DFT results

Within DFT (r2SCAN), Si-site Ge (Ge_Si) in orthorhombic Cu2 Se2 Si1 Te2 Zn1 (Fmm2) (1 of 4 replaced) is found to have a computed energy of the lowest unoccupied state relative to the highest occupied state of 0.114 eV. Within B3PW91, P substituting for Se in KCuSe (P63/mmc) (1 in 8) is found to have a computed energy of the lowest unoccupied state relative to the highest occupied state of 0.000 eV. trigonal Mo4 S7 Te1 (P3m1) was studied in rVV10, where its computed energy of the lowest unoccupied state relative to the highest occupied state equals 0.027 eV. Within hybrid DFT (HSE06), a neutral vacant Pt site (Va_Pt) in trigonal Pt1 S4 Se4 Sn3 (P3m1) (supercell size: 48 atoms) (remark: doubtful: the moment doesn't fit the electron count, so bands are partly filled on this k-mesh) is found to have a computed energy of the lowest unoccupied state relative to the highest occupied state of 0.000 eV, a total magnetization of the cell of 1 μB and a largest local magnetic moment (spin contribution) of 0.174 μB.